DFT results

PtRu (P-6m2), (11-20) surface plane, 5.5 Å slab / rMS-RPBEl / surface energy: 2.55 J m⁻²
Pt3Ge2 (Cmcm), rhenium-for-platinum substitution (10-fold site), dopant: Re, 8.33% / HSE06 / N(E) within ~0.4 eV of EF: 0.304 states/eV per atom
AuCsTeSe2 (C2/c) / OFR2 (remark: doubtful) / directionally averaged hole effective mass (harmonic mean): 1.613 m0
ordered InP0.125As0.875 (Amm2), iron-for-indium substitution (site 3 of 5), 1-in-16 replacement / evGW0@r²SCAN (remark: doubtful) / theoretical largest eigenvalue gap in the neighborhood of the Fermi level: 0.517 eV / theoretical gap between the highest occupied and lowest unoccupied levels: 0.296 eV
Pt3Hf2Mg2 (R-3m), (10-11) surface plane, 7.8 Å slab / r²SCAN+D3(BJ)-ATM / surface energy: 2.02 J m⁻²
BiPb2ScO6 (P2_1/c), neutral vacant bismuth site, 40-atom host supercell, chemical potentials taken from the elemental phases / PET-MAD-S 1.6+D3(BJ) (machine-learned potential) / formation enthalpy: 5.77 eV
Ti3Cu4Si2 (P-62m), (10-10) surface, 10.5 Å film / HSE06 / vacuum work function: 3.57 eV
Cu2Pd3Mg (P-3m1) / PET-MAD-S 1.6 (machine-learned potential) / lowest zone-centre optic mode frequency (negative when imaginary): 93.33 cm-1
Sr5Ag2In (Fmmm), La substituting for Sr (9-fold site), 1 in 20 / PBEsol / N(E) within ~0.4 eV of EF: 0.858 states/eV per atom
Ru2LaSrSi2 (P4mm), neutral vacant ruthenium site, 24-atom host supercell, chemical potentials taken from the elemental phases / HSE06 (remark: doubtful: it includes the strain energy of another functional's geometry) / formation enthalpy: 2.77 eV
matlockite-type BaFI (P4/nmm), (100) surface, 6.9 Å film / PBEsol+D3 / surface energy: 0.55 J m⁻²
Cu2Mg2Ca3As4 (P-3m1), scandium-for-calcium substitution (9-fold site), 1-in-9 replacement / HSE06 (remark: doubtful: it includes the strain energy of another functional's geometry) / substitutional energy: 1.19 eV
AlPtZr (P-62m) / HISS+SOC / theoretical bandgap energy: 0.00 eV
Sn4Pd2La3 (C2/m), (010) surface plane, 9.4 Å slab / vdW-DF-cx / N(E) within ~0.2 eV of EF: 0.677 states/eV per atom
BiPd6Ta (P4/mmm), neutral palladium antisite on the bismuth site, 32-atom supercell / PBEsol / N(E) within ~0.4 eV of EF: 0.462 states/eV per atom
In2MgSe4 (I-42m), (101) surface plane, 15.5 Å slab / r²SCAN+SOC (remark: doubtful: it includes the strain energy of another functional's geometry) / surface energy: 0.49 J m⁻²
In3Ga3SeTe5 (Cm) / LDA (remark: doubtful: it includes the strain energy of another functional's geometry) / formation enthalpy: -0.32 eV per atom
SnGaAu3 (P2_1/m), (100) surface plane, 10.9 Å slab / LDA (remark: doubtful: it includes the strain energy of another functional's geometry) / surface energy: 0.68 J m⁻²
InRbCsBr5 (Pmmm) / PBEsol / maximum zone-centre vibrational frequency of the computational cell: 194.5 cm-1
Au2Ag2In (R3m), neutral Au vacancy (next to 9 Au and 3 In), 35-atom cell, from the pure elements / MACE-MPA-0 (machine-learned potential) / formation enthalpy: 0.21 eV
MoSi2-type AlAu2, (100) surface plane, 6.7 Å slab / r²SCAN+SOC / N(E) within ~0.2 eV of EF: 0.366 states/eV per atom
NiCo3SiGe (Pmn2_1), (100) surface plane, 5.5 Å slab / HSE06 / total magnetic moment per atom: 0.89 μB per atom
Cr5V4 (C2/m) / r2SCAN / mean nearest-neighbour (NN) distance of chromium for a coordination number of 8: 2.486 Å
ordered MgSn0.5Ge0.5N2 (Pmn2_1), silicon-for-tin substitution, 1-in-4 replacement / WC (remark: doubtful: it includes the strain energy of another functional's geometry) / substitutional energy: -2.73 eV